DFT results

Mg4Pd5Sb4 (space group R3m) by r²SCAN -> Im ε_inter at ħω = 3 eV 13, Im ε_inter at ħω = 5 eV 7.1
Cu2AlTeSe2 (space group Cmc21) by r²SCAN -> Im ε_inter at ħω = 3 eV 1.9, Im ε_inter at ħω = 5 eV 7.6
Zr2PtZn (space group Amm2) by r²SCAN -> Im ε_inter at ħω = 0.5 eV 48, Im ε_inter at ħω = 0.75 eV 57, Im ε_inter at ħω = 1 eV 37, Im ε_inter at ħω = 1.25 eV 32, Im ε_inter at ħω = 1.5 eV 28, Im ε_inter at ħω = 2 eV 21
Ti4Mn3Ir (space group Pmmm) by r²SCAN -> Im ε_inter at ħω = 0.5 eV 45, Im ε_inter at ħω = 0.75 eV 32, Im ε_inter at ħω = 1 eV 27, Im ε_inter at ħω = 1.25 eV 29, Im ε_inter at ħω = 1.5 eV 31, Im ε_inter at ħω = 2 eV 24
ZrCo4Sn (space group F-43m) by r²SCAN -> Im ε_inter at ħω = 0.5 eV 39, Im ε_inter at ħω = 0.75 eV 34, Im ε_inter at ħω = 1 eV 50, Im ε_inter at ħω = 1.25 eV 45, Im ε_inter at ħω = 1.5 eV 43, Im ε_inter at ħω = 2 eV 32
NbVB4 (space group P6/mmm) by r²SCAN -> Im ε_inter at ħω = 0.5 eV 61, Im ε_inter at ħω = 0.75 eV 74, Im ε_inter at ħω = 1 eV 54, Im ε_inter at ħω = 1.25 eV 38, Im ε_inter at ħω = 1.5 eV 27, Im ε_inter at ħω = 2 eV 13
CoSnS (space group Pmn21) by r²SCAN -> Im ε_inter at ħω = 3 eV 15, Im ε_inter at ħω = 5 eV 10
TaNbAu (space group P21/m) by r²SCAN -> Im ε_inter at ħω = 0.5 eV 110, Im ε_inter at ħω = 0.75 eV 68, Im ε_inter at ħω = 1 eV 52, Im ε_inter at ħω = 1.25 eV 45, Im ε_inter at ħω = 1.5 eV 33, Im ε_inter at ħω = 2 eV 23